Relaxed structures from a DFT study of these cases:
- interstitial C in WSi2 (I4/mmm)
- off-center C on W's site in WSi2 (I4/mmm)
- C on Si's site in WSi2 (I4/mmm)

They can include metastable forms and reference structures, such as a clean host or a free molecule. Learned potentials proposed many of the starting structures, and made any amorphous part.

A periodic cell (CSi150W74), relaxed in r2SCAN:
225
Lattice="-16.0581 0 0 0 16.0581 0 8.029 8.029 -11.7061" pbc="T T T"
W -4.792 8.029 -11.683
W -1.618 8.029 -11.7
W 1.618 8.029 -11.7
W 4.792 8.029 -11.683
W -8.029 11.266 -11.683
W -4.803 11.255 -11.69
W 4.803 11.255 -11.69
W -8.029 14.44 -11.7
W -8.029 17.676 -11.7
W -8.029 20.85 -11.683
W -4.803 20.861 -11.69
W 4.803 20.861 -11.69
Si -6.452 9.606 -10.426
Si -3.215 9.644 -10.406
Si 0 9.63 -10.415
Si 3.215 9.644 -10.406
Si 6.452 9.606 -10.426
Si -6.414 12.843 -10.406
Si -3.226 12.832 -10.424
Si 0 12.842 -10.424
Si 3.226 12.832 -10.424
Si 6.414 12.843 -10.406
Si -6.428 16.058 -10.415
Si -3.217 16.058 -10.424
Si 0 16.058 -10.431
Si 3.217 16.058 -10.424
Si 6.428 16.058 -10.415
Si -6.414 19.273 -10.406
Si -3.226 19.284 -10.424
Si 0 19.275 -10.424
Si 3.226 19.284 -10.424
Si 6.414 19.273 -10.406
Si -6.452 22.51 -10.426
Si -3.215 22.473 -10.406
Si 0 22.486 -10.415
Si 3.215 22.473 -10.406
Si 6.452 22.51 -10.426
Si -8.029 8.029 -9.12
Si -4.811 8.029 -9.089
Si -1.61 8.029 -9.09
Si 1.61 8.029 -9.09
Si 4.811 8.029 -9.089
Si -8.029 11.247 -9.089
Si -4.832 11.226 -9.097
Si -1.607 11.241 -9.095
Si 1.607 11.241 -9.095
Si 4.832 11.226 -9.097
Si -8.029 14.448 -9.09
Si -1.609 14.449 -9.106
Si 1.609 14.449 -9.106
Si -4.817 14.451 -9.095
Si 4.817 14.451 -9.095
Si -8.029 17.669 -9.09
Si -4.817 17.665 -9.095
Si -1.609 17.667 -9.106
Si 1.609 17.667 -9.106
Si 4.817 17.665 -9.095
Si -8.029 20.869 -9.089
Si -4.832 20.89 -9.097
Si -1.607 20.875 -9.095
Si 1.607 20.875 -9.095
Si 4.832 20.89 -9.097
W -9.632 6.426 -7.801
W -6.426 6.426 -7.801
W -3.209 6.421 -7.793
W 0 6.423 -7.801
W 3.209 6.421 -7.793
W -9.632 9.632 -7.801
W -6.426 9.632 -7.801
W -3.209 9.637 -7.793
W 0 9.635 -7.801
W 3.209 9.637 -7.793
W -9.637 12.849 -7.793
W -6.421 12.849 -7.793
W -3.214 12.844 -7.808
W 0 12.845 -7.816
W 3.214 12.844 -7.808
W -9.635 16.058 -7.801
W -6.423 16.058 -7.801
W -3.213 16.058 -7.816
W 0 16.058 -7.834
W 3.213 16.058 -7.816
W -9.637 19.267 -7.793
W -6.421 19.267 -7.793
W -3.214 19.272 -7.808
W 0 19.271 -7.816
W 3.214 19.272 -7.808
Si -11.241 4.818 -6.512
Si -8.029 4.811 -6.509
Si -4.818 4.818 -6.512
Si -1.605 4.818 -6.514
Si 1.605 4.818 -6.514
Si -11.247 8.029 -6.509
Si -8.029 8.029 -6.524
Si -4.811 8.029 -6.509
Si -1.604 8.029 -6.509
Si 1.604 8.029 -6.509
Si -11.241 11.241 -6.512
Si -8.029 11.247 -6.509
Si -4.818 11.241 -6.512
Si -1.605 11.241 -6.514
Si 1.605 11.241 -6.514
Si -1.617 14.442 -6.533
Si 1.617 14.442 -6.533
Si -11.241 14.453 -6.514
Si -8.029 14.454 -6.509
Si -4.818 14.453 -6.514
Si -11.241 17.664 -6.514
Si -8.029 17.662 -6.509
Si -4.818 17.664 -6.514
Si -1.617 17.675 -6.533
Si 1.617 17.675 -6.533
Si 0 16.058 -5.309
Si -9.637 6.421 -5.188
Si -6.421 6.421 -5.188
Si -3.209 6.419 -5.185
Si 0 6.419 -5.186
Si 3.209 6.419 -5.185
Si -9.637 9.637 -5.188
Si -6.421 9.637 -5.188
Si -3.209 9.639 -5.185
Si 0 9.639 -5.186
Si 3.209 9.639 -5.185
Si -9.639 12.849 -5.185
Si -6.419 12.849 -5.185
Si -3.216 12.842 -5.193
Si 0 12.845 -5.201
Si 3.216 12.842 -5.193
Si -9.639 16.058 -5.186
Si -6.419 16.058 -5.186
Si -3.213 16.058 -5.201
Si 3.213 16.058 -5.201
Si -9.639 19.267 -5.185
Si -6.419 19.267 -5.185
Si -3.216 19.274 -5.193
Si 0 19.271 -5.201
Si 3.216 19.274 -5.193
W -11.245 4.813 -3.895
W -8.029 4.816 -3.901
W -4.813 4.813 -3.895
W -1.603 4.811 -3.9
W 1.603 4.811 -3.9
W -11.242 8.029 -3.901
W -8.029 8.029 -3.906
W -4.816 8.029 -3.901
W -1.603 8.029 -3.897
W 1.603 8.029 -3.897
W -11.245 11.245 -3.895
W -8.029 11.242 -3.901
W -4.813 11.245 -3.895
W -1.603 11.247 -3.9
W 1.603 11.247 -3.9
W -1.617 14.441 -3.946
W 1.617 14.441 -3.946
W -11.247 14.455 -3.9
W -8.029 14.455 -3.897
W -4.811 14.455 -3.9
W -11.247 17.661 -3.9
W -8.029 17.661 -3.897
W -4.811 17.661 -3.9
W -1.617 17.675 -3.946
W 1.617 17.675 -3.946
Si 0 16.058 -2.95
Si -12.879 3.179 -2.591
Si -9.641 3.205 -2.608
Si -6.418 3.205 -2.608
Si -3.179 3.179 -2.591
Si 0 3.178 -2.593
Si -12.853 6.418 -2.608
Si -9.638 6.42 -2.613
Si -6.42 6.42 -2.613
Si -3.205 6.418 -2.608
Si 0 6.413 -2.607
Si -12.853 9.641 -2.608
Si -9.638 9.638 -2.613
Si -6.42 9.638 -2.613
Si -3.205 9.641 -2.608
Si 0 9.645 -2.607
Si -12.879 12.879 -2.591
Si -9.641 12.853 -2.608
Si -6.418 12.853 -2.608
Si -3.179 12.879 -2.591
Si 0 12.88 -2.593
Si -12.88 16.058 -2.593
Si -9.645 16.058 -2.607
Si -6.413 16.058 -2.607
Si -3.178 16.058 -2.593
Si -11.267 1.61 -1.287
Si -8.029 1.601 -1.286
Si -4.791 1.61 -1.287
Si -14.448 4.791 -1.287
Si -11.246 4.812 -1.287
Si -8.029 4.812 -1.291
Si -4.812 4.812 -1.287
Si -1.61 4.791 -1.287
Si -14.457 8.029 -1.286
Si -11.246 8.029 -1.291
Si -8.029 8.029 -1.294
Si -4.812 8.029 -1.291
Si -1.601 8.029 -1.286
Si -11.246 11.246 -1.287
Si -8.029 11.246 -1.291
Si -4.812 11.246 -1.287
Si -14.448 11.267 -1.287
Si -1.61 11.267 -1.287
Si -11.267 14.448 -1.287
Si -4.791 14.448 -1.287
Si -8.029 14.457 -1.286
Si -14.654 1.404 -1.184
Si -1.404 1.404 -1.184
Si -14.654 14.654 -1.184
Si -1.404 14.654 -1.184
C 0 16.058 -1.172
W -9.63 3.207 -0.001
W -6.428 3.207 -0.001
W -12.851 6.428 -0.001
W -9.636 6.422 -0.006
W -6.422 6.422 -0.006
W -3.207 6.428 -0.001
W -12.851 9.63 -0.001
W -9.636 9.636 -0.006
W -6.422 9.636 -0.006
W -3.207 9.63 -0.001
W -9.63 12.851 -0.001
W -6.428 12.851 -0.001

A periodic cell (CSi149W75), relaxed in r2SCAN:
225
Lattice="-16.0581 0 0 0 16.0581 0 8.029 8.029 -11.7061" pbc="T T T"
W -4.828 8.027 -11.704
W 1.616 8.027 -11.704
W 4.819 11.23 -11.704
W 8.027 11.23 -11.704
W 4.819 17.675 -11.704
W 8.027 17.675 -11.704
W -4.828 20.877 -11.704
W 1.616 20.877 -11.704
Si -6.431 9.627 -10.415
Si -3.213 9.634 -10.418
Si 0.001 9.634 -10.418
Si 3.219 9.627 -10.415
Si 6.423 9.633 -10.415
Si -6.424 12.845 -10.418
Si -3.213 12.845 -10.421
Si 0.001 12.845 -10.421
Si 3.212 12.845 -10.418
Si 6.423 12.844 -10.417
Si -6.424 16.06 -10.418
Si -3.213 16.059 -10.421
Si 0.001 16.059 -10.421
Si 3.212 16.06 -10.418
Si 6.423 16.06 -10.417
Si -6.431 19.277 -10.415
Si -3.213 19.271 -10.418
Si 0.001 19.271 -10.418
Si 3.219 19.277 -10.415
Si 6.423 19.272 -10.415
Si -6.425 22.481 -10.415
Si -3.214 22.481 -10.417
Si 0.002 22.481 -10.417
Si 3.213 22.481 -10.415
Si 6.423 22.481 -10.335
Si -8.026 8.032 -9.089
Si -4.819 8.029 -9.092
Si -1.606 8.029 -9.094
Si 1.607 8.029 -9.092
Si 4.814 8.032 -9.089
Si -8.029 11.24 -9.092
Si -4.82 11.239 -9.096
Si -1.606 11.241 -9.097
Si 1.608 11.239 -9.096
Si 4.818 11.24 -9.092
Si -8.029 14.452 -9.094
Si -4.817 14.452 -9.097
Si -1.606 14.452 -9.097
Si 1.606 14.452 -9.097
Si 4.817 14.452 -9.094
Si -8.029 17.665 -9.092
Si -4.82 17.666 -9.096
Si -1.606 17.664 -9.097
Si 1.608 17.666 -9.096
Si 4.818 17.665 -9.092
Si -8.026 20.873 -9.089
Si -4.819 20.876 -9.092
Si -1.606 20.875 -9.094
Si 1.607 20.876 -9.092
Si 4.814 20.873 -9.089
W -9.635 6.423 -7.778
W -6.425 6.423 -7.804
W -3.212 6.423 -7.804
W 0.001 6.423 -7.804
W 3.214 6.423 -7.804
W -9.635 9.633 -7.804
W -6.423 9.635 -7.802
W -3.213 9.634 -7.806
W 0.001 9.634 -7.806
W 3.212 9.635 -7.802
W -9.635 12.846 -7.804
W -6.424 12.845 -7.806
W -3.214 12.844 -7.813
W 0.003 12.844 -7.813
W 3.213 12.845 -7.806
W -9.635 16.059 -7.804
W -6.424 16.059 -7.806
W -3.214 16.061 -7.813
W 0.003 16.061 -7.813
W 3.213 16.059 -7.806
W -9.635 19.272 -7.804
W -6.423 19.27 -7.802
W -3.213 19.271 -7.806
W 0.001 19.271 -7.806
W 3.212 19.27 -7.802
Si -11.243 4.816 -6.508
Si -8.027 4.816 -6.508
Si -4.817 4.816 -6.513
Si -1.606 4.817 -6.515
Si 1.605 4.816 -6.513
Si -11.243 8.031 -6.508
Si -8.027 8.031 -6.508
Si -4.817 8.03 -6.513
Si -1.606 8.03 -6.515
Si 1.605 8.03 -6.513
Si -11.242 11.241 -6.513
Si -8.028 11.241 -6.513
Si -4.816 11.242 -6.515
Si -1.606 11.243 -6.52
Si 1.604 11.242 -6.515
Si -11.241 14.452 -6.515
Si -8.028 14.452 -6.515
Si -4.815 14.452 -6.52
Si -1.606 14.452 -6.515
Si 1.603 14.452 -6.52
Si -11.242 17.663 -6.513
Si -8.028 17.663 -6.513
Si -4.816 17.662 -6.515
Si -1.606 17.662 -6.52
Si 1.604 17.662 -6.515
Si -9.635 6.423 -5.18
Si -6.421 6.423 -5.188
Si -3.21 6.423 -5.19
Si -0.001 6.423 -5.19
Si 3.21 6.423 -5.188
Si -9.635 9.637 -5.188
Si -6.419 9.639 -5.186
Si -3.21 9.639 -5.192
Si -0.002 9.639 -5.192
Si 3.207 9.639 -5.186
Si -9.635 12.848 -5.19
Si -6.419 12.848 -5.192
Si -3.21 12.848 -5.198
Si -0.001 12.848 -5.198
Si 3.207 12.848 -5.192
Si -9.635 16.057 -5.19
Si -6.419 16.056 -5.192
Si -3.21 16.057 -5.198
Si -0.001 16.057 -5.198
Si 3.207 16.056 -5.192
Si -9.635 19.268 -5.188
Si -6.419 19.265 -5.186
Si -3.21 19.265 -5.192
Si -0.002 19.265 -5.192
Si 3.207 19.265 -5.186
W -1.606 14.452 -3.972
W -11.243 4.815 -3.899
W -8.027 4.815 -3.899
W -4.815 4.815 -3.901
W -1.606 4.816 -3.902
W 1.603 4.815 -3.901
W -11.243 8.032 -3.899
W -8.027 8.032 -3.899
W -4.815 8.031 -3.901
W -1.606 8.03 -3.902
W 1.603 8.031 -3.901
W -11.243 11.243 -3.901
W -8.027 11.243 -3.901
W -1.606 11.241 -3.908
W -4.807 11.251 -3.896
W 1.596 11.251 -3.896
W -11.242 14.452 -3.902
W -8.028 14.452 -3.902
W -4.817 14.452 -3.908
W 1.605 14.452 -3.908
W -11.243 17.661 -3.901
W -8.027 17.661 -3.901
W -4.807 17.654 -3.896
W -1.606 17.663 -3.908
W 1.596 17.654 -3.896
Si -12.853 3.205 -2.611
Si -9.635 3.209 -2.612
Si -6.416 3.205 -2.611
Si -3.207 3.201 -2.613
Si -0.004 3.201 -2.613
Si -12.849 6.423 -2.612
Si -9.635 6.423 -2.61
Si -6.421 6.423 -2.612
Si -3.21 6.423 -2.613
Si -0.001 6.423 -2.613
Si -12.853 9.642 -2.611
Si -9.635 9.637 -2.612
Si -6.416 9.642 -2.611
Si -3.207 9.645 -2.613
Si -0.004 9.645 -2.613
Si -9.635 12.848 -2.613
Si -12.857 12.851 -2.613
Si -6.413 12.851 -2.613
Si -3.164 12.894 -2.608
Si -0.047 12.894 -2.608
Si -3.164 16.011 -2.608
Si -0.047 16.011 -2.608
Si -12.857 16.054 -2.613
Si -9.635 16.057 -2.613
Si -6.413 16.054 -2.613
Si -14.469 1.589 -1.288
Si -11.244 1.603 -1.29
Si -8.025 1.603 -1.29
Si -4.801 1.589 -1.288
Si -1.606 1.595 -1.295
Si -14.455 4.814 -1.29
Si -11.243 4.815 -1.289
Si -8.027 4.815 -1.289
Si -4.815 4.814 -1.29
Si -1.606 4.815 -1.291
Si -14.455 8.033 -1.29
Si -11.243 8.031 -1.289
Si -8.027 8.031 -1.289
Si -4.815 8.033 -1.29
Si -1.606 8.031 -1.291
Si -11.244 11.244 -1.29
Si -8.025 11.244 -1.29
Si -14.469 11.257 -1.288
Si -4.801 11.257 -1.288
Si -1.606 11.251 -1.295
Si -14.463 14.452 -1.295
Si -11.243 14.452 -1.291
Si -8.027 14.452 -1.291
Si -4.807 14.452 -1.295
C -1.606 14.452 -0.702
W -12.852 3.206 -0.001
W -9.635 3.208 -0.002
W -6.418 3.206 -0.001
W -12.85 6.423 -0.002
W -9.635 6.423 -0.003
W -6.42 6.423 -0.002
W -3.21 6.423 -0.001
W -0.002 6.423 -0.001
W -12.852 9.64 -0.001
W -9.635 9.638 -0.002
W -6.418 9.64 -0.001
W -9.635 12.848 -0.001
W -3.169 12.889 -0.008
W -0.042 12.889 -0.008
W -3.169 16.016 -0.008
W -0.042 16.016 -0.008
W -9.635 16.056 -0.001
